formula & space group & case & theory & result \\
\hline
YSnF$_{7}$(001) slab & P2$_{1}$, #4 & F-terminated, with 2 F beneath & r²SCAN & surface energy per unit area 0.32 J m-2 \\
TlBeSbCl$_{6}$ & P3, #143 & - & r2SCAN+rVV10 & layer thickness d (between outermost atomic centres) 4.53 Å; single-layer strain on separation from the parent crystal -2.0 %; bulk interlayer spacing 6.11 Å; closest interlayer contact distance 3.39 Å \\